{"compound": "tetragonal PbPd2Y2", "space_group": "P4/mbm, No. 127", "system": "(100) surface, 11.6 Å film", "method": "optB88-vdW", "density of states within about 0.2 eV of the Fermi level [states/eV per atom]": 0.542}
{"compound": "δ-tungsten mononitride", "space_group": "P-6m2, No. 187", "system": "(11-20) surface, 14.2 Å film", "method": "GGA-PBEsol", "density of states within about 0.2 eV of the Fermi level [states/eV per atom]": 0.494}
{"compound": "hexagonal AgPt", "space_group": "P-6m2, No. 187", "method": "GGA-PBE", "density of states within about 0.2 eV of the Fermi level [states/eV per atom]": 0.427, "mean Fermi velocity [10⁵ m/s]": 8.311}
{"compound": "SnNb2S6", "space_group": "C2/m", "system": "sheet, 1 layer", "method": "PBE+D3(BJ)", "density of states within about 0.2 eV of the Fermi level [states/eV per atom]": 0.237}